First-principles data

Al$_2$AsB$_4$N$_5$ in P3m1 was studied in PBE+D3(BJ), where its a-axis length equals 2.592 Å, its lattice parameter c equals 21.95 Å, its ρ$_{calc}$ equals 3.149 g/cc, its average nearest-neighbour interatomic distance equals 1.683 Å, its d$_{min}$(Al–first shell) equals 1.825 Å and its longest Al–X distance (X = first-shell neighbor) equals 2.274 Å.
NbTe$_4$ in P4/mcc was studied in LDA, where its minimum optical phonon frequency ω$_{min}$ at the Γ point (imaginary modes negative) equals 71.43 1/cm.
Al$_2$BiGa$_3$N$_6$ in P3m1 was studied in GGA-PBE, where its ρ$_{calc}$ equals 6.089 g/cc, its average nearest-neighbour interatomic distance equals 1.973 Å, its a-axis length equals 3.248 Å, its lattice parameter c equals 16.60 Å and its average of the 4 shortest interatomic distances from the Bi site equals 2.368 Å.
Within r²SCAN, Hf$_2$O$_6$PbSr in P4mm (remark: doubtful) is found to have a harmonic average of the effective mass of holes over crystal directions of 1.664 m₀.
Within GFN1-xTB (tight binding), Al4P3As in I-42m (+1% biaxial strain in the (001) plane) is found to have an energy relative to the unstrained structure of 1.271 meV atom⁻¹ and a ⟨σ$_∥$⟩ (tension positive) of 0.932 GPa.
Sn2GeSiTe8 in Pmmm was studied in r²SCAN, where its density of states within about 0.4 eV of the Fermi energy equals 0.678 states/eV per atom.
Within GGA-PBE, As$_2$Ba$_2$Co$_3$P$_2$ in Ibam is found to have an a-axis length of 10.98 Å, a unit cell dimension b of 13.98 Å and a lattice parameter c of 5.335 Å.
Within HSE06@PBE, ordered W$_{0.5}$Mo$_{0.5}$O$_3$ in Pmm2 is found to have a calculated bandgap energy of 1.84 eV.
A sheet of WMoSe4 (+4% biaxial strain in its plane) was studied in GFN1-xTB (tight binding) (remark: without LO-TO splitting), where its highest Γ-point phonon frequency equals 291 1/cm.
ordered Sn$_{0.25}$Si$_{0.75}$O$_2$ in Pmmm was studied in BLYP, where its harmonic average of the effective mass of holes over crystal directions equals 1.428 m₀.
ordered Hf$_{0.5}$Zr$_{0.5}$SSe in Pm (uniaxial strain ∥ [010]: +2.4%) was studied in PET-OMat-S+D3(BJ) (machine-learned potential) (remark: without LO-TO splitting), where its highest Γ-point phonon frequency equals 303 1/cm.
O$_5$TaV in Pmn2$_1$ ((100) plane strained biaxially by -3%) was studied in GGA-PBE, where its longest Ta–X distance (X = first-shell neighbor) equals 2.064 Å and its ε$_⊥$ (normal to the (100) plane) equals 2.414 %.